Calculated properties

Ni2FeO4 (Fd-3m)
functional: r²SCAN
largest atomic moment: 3.55 μB
magnetisation: 0.34 T
size of the spin polarisation at Fermi level: 100 %

CoIr2 (P63/mmc)
functional: r²SCAN
largest atomic moment: 2.08 μB
magnetisation: 0.00 T
size of the spin polarisation at Fermi level: 0.00 %
lead of parallel spins over the best other order: -87 meV per magnetic atom